First-principles data

| Compound | Space group | System | Functional | Remark | Result |
|---|---|---|---|---|---|
| 4H-SiC | P63mc | Be on C's site, 4H polytype, charge +3, spin 1/2, on the quasi-cubic site of C, about C1 symmetry, nucleus: Si with 3 C at 1.82 to 1.89 Å and 1 Be at 2.24 Å, 3.4 Å from the atom with the most spin | r²SCAN on HSE06 geometries | the isotropic part lacks core polarization | A_iso(²⁹Si) -125 MHz; ²⁹Si dipolar hyperfine coupling T (A∥ = a_iso + 2T) -25.4 MHz |
| the reaction SiClF2* → SiF2* + Cl* on Si-terminated HfSi(210) (axes b < c < a) | - | - | harmonic transition-state theory on r²SCAN+rVV10//rev-vdW-DF2 | the same calculation in rev-vdW-DF2 missed its lab check on barriers | log10(kf/s⁻¹) at 200 °C 11.6; log10(kf/s⁻¹) at 300 °C 11.8; log10(kf/s⁻¹) at 400 °C 12.0; base-10 logarithm of the per-site reverse rate constant in s⁻¹ at 300 °C and unit coverages 11.0 |
| cubic yttrium(III) oxide | - | vacant O site next to N substituting for O, charge -1, C1 symmetry, atom: the defect's N, with 4 Y as neighbours | DFT-r2SCAN | - | largest eigenvalue of the on-site force-constant matrix (all other atoms held fixed) 16.3 eV/Å²; middle eigenvalue of the on-site force-constant matrix with all other atoms held fixed 13.2 eV/Å²; smallest eigenvalue of the on-site force-constant matrix with all other atoms held fixed 9.68 eV/Å² |
| clean AlN(10-10) | - | reaction N2H4(g) → NH2* + NH2* (dissociative adsorption; NH2 goes to the Al atom and NH2 to the N atom) at two bonded surface atoms (bare Al and bare N), 1.23 nm² cell | r²SCAN+rVV10 | this method missed its lab check on barriers; a lower path may exist; a spin crossing wasn't calculated; one fragment hasn't reached its own site; other bonds change too | Ea,rev 1.25 eV |
| gas-phase OA reaction Ir(hfac)(CO) + CH3OH ⟶ IrH(CH3O)(hfac)(CO) | - | hfac: hexafluoroacetylacetonate | PW6B95-D3(BJ)//ωB97X-D3(BJ) | the same calculation in ωB97M-V missed its lab check on transition metals' reaction enthalpies | H(products) − H(reactants) at 298 K -116.5 kJ/mol |
| rhombohedral LaAlO3 | R-3c | Fe on Al's site, net spin 5 μB at charge 0 and 4 μB at charge -1 | DD-r²SCAN | such values missed their lab check | PL FWHM (0 K, electron capture, initial charge 0) 0.54 eV; FWHM at 0 K of the luminescence from hole capture by a centre of charge -1 0.55 eV |
| β-phase ZrF4(-111) | - | top Zr atom (originally bonded to 6 F) carrying 2 H (the surface has 2 F fewer), simulation cell with a 1.80 nm² cross-section parallel to the surface | r²SCAN+rVV10 | - | atomic charge of Zr from Bader analysis 2.63 e; net Bader charge of all ligands -0.97 e; Zr atom outward displacement -0.13 angstrom; shortest Zr–surface bond length 2.03 angstrom; residual coordination number of the Zr atom to the surface 3 |
| WN (tungsten mononitride) | Pm-3m | interstitial Cl (Cl_i) diffusion, at the energy minimum Cl displaces one N atom and sits on its lattice site | RPBE + harmonic transition-state theory on rescaled r²SCAN geometries and vibrations | not checked against measurements; the lowest interstitial has a host atom off its site, which may take a high barrier to reach; in the undisturbed crystal it would dissolve less, bind to vacancies much more strongly and perhaps move faster; one saddle of the network is mostly a move of host atoms, with an assumed prefactor; a lower path may have been missed | log₁₀ D (D in m²/s) at 100 °C -76.5; log₁₀ D (D in m²/s) at 400 °C -46.0; log₁₀ D (D in m²/s) at 800 °C -31.8; apparent activation energy of the diffusion coefficient at 400 °C 5.08 eV; log10 D0 (D0 in m²/s, T = 400 °C) -8.0 |
| β-Si3N4(0001) with respective NH2 and NH surface densities of 6.0 and 6.0 nm⁻² | - | reaction Ta-N-H* + AlCl3 → Ta-N-AlCl2* + HCl (next cycle's ligand exchange; following N-H* + TaCl5 → N-TaCl4* + HCl and then N-TaCl4* + NH3 → N-TaCl3(NH2)* + HCl and then N-TaCl3(NH2)* + NH3 → N-TaCl2(NH2)2* + HCl and then N-TaCl2(NH2)2* + NH3 → N-TaCl(NH2)3* + HCl and then N-TaCl(NH2)3* + NH3 → N-Ta(NH2)4* + HCl; the grafted Ta is bonded to one NH of the surface), calculated in a cell of 1.50 square nanometers | RPBE//r²SCAN+rVV10 | r2SCAN+rVV10 missed its lab check on barriers; a higher saddle may lie on the way; a lower path may exist | Ea from an intermediate 1.45 eV; transition state energy ETS referenced to the non-interacting reactants -0.34 eV; reverse barrier, largest rise from a minimum to a saddle 1.06 eV |
| the reaction cod* → cyclo[CCH2CH2CHCHCH2CH2CH]* + H* on Rh(100) | - | cod: 1,5-cyclooctadiene | harmonic transition-state theory on optB88-vdW//rev-vdW-DF2 | the same calculation in rev-vdW-DF2 missed its lab check on barriers | log10(kf/s⁻¹) at 200 °C 8.7; log10(kf/s⁻¹) at 300 °C 9.4; log10(kf/s⁻¹) at 400 °C 9.9; base-10 logarithm of the per-site reverse rate constant in s⁻¹ at 300 °C and unit coverages 6.3; log10 of the fraction of gas-phase collisions with the surface that lead to reaction at 300 °C 0.0 |
| B1 lead sulphide | - | Sb substituting for S | DFT-HSE06 | this method missed its lab check | highest stable charge q 0.00 e; lowest stable defect charge state -1 e |
| the reaction Al(EtCp)I2* → AlI2* + (EtCp)* on Al-terminated Ni2Al3(10-11) | - | - | optB88-vdW//rev-vdW-DF2 | this method puts whole depositions too far uphill; an adsorbate's ring lies on the surface, and has nearly left its metal | ΔEr (each adsorbed species calculated separately) -0.28 eV |
| adsorbate-free Co (0001) facet | - | C atom (bonded to H and 2 C, and to 2 Co of the surface) of intact adsorbed CoCp2, adsorbed at a surface density of 1.19 × 10¹⁴ per cm² | r²SCAN+rVV10 | partly dissociated, with a bond stretched by over 18%; at best metastable, as a reacted form is lower | carbon–hydrogen bond length 1.11 angstrom; bond length d(C-C) 1.45 angstrom; d_min(C_ads–Co_surf) 2.21 angstrom; max. C-Co bond length (adsorbate-substrate) 2.31 angstrom; vertical position with respect to the top non-H surface atom prior to adsorption 1.9 angstrom |
| amorphous In-Ga-Zn-O (In:Ga:Zn = 3:2:1) | - | In atom (neighbours O at 2.07, 2.13, 2.18, 2.21, 2.26 and 2.31 Å; nearest metal In at 2.96 Å; 2.97 Å from the defect) at interstitial H (charge +1; as a hydroxyl; nearest metals In at 2.6 Å, In at 2.7 Å, In at 2.7 Å, Ga at 2.8 Å and In at 3.0 Å) | DFT-r2SCAN | not checked against measurements; a learned potential made the glass; without the cell's charged background, about 0.2 eV higher per unit of positive charge; with the core hole its sign may differ | initial-state ΔBE(In 1s) vs. the In mean in the defect-free film -0.01 eV; defect-induced initial-state shift in the In 1s binding energy of the same atom 0.34 eV |
| a free-standing (111) film of 6 cation layers cut from polar orthorhombic (Pca21) ZrO2 | - | polar axis c, with 1 × (OH⁻ added on the positive face and H⁺ added on the negative face), doped with 1 La for Zr and 1 interstitial H per 46 Å² cell, dopants in the outermost cation layer at the polarization's negative face | r²SCAN on r²SCAN+rVV10 geometries | the same calculation in r2SCAN+rVV10 missed its lab check | segregation energy E_seg relative to the centre of the film (negative if favourable) -2.069 eV per La |
| Ru(C2H5)Cp(CO)2 adsorbed on Ru(10-15) precovered with 4.1 C2H5 per nm² | - | 1.69 nm² of surface per periodic cell | optB88-vdW//rev-vdW-DF2 | the same calculation in rev-vdW-DF2 missed its lab check on clean surfaces | ΔE_ads (negative for stable adsorption) -1.92 eV |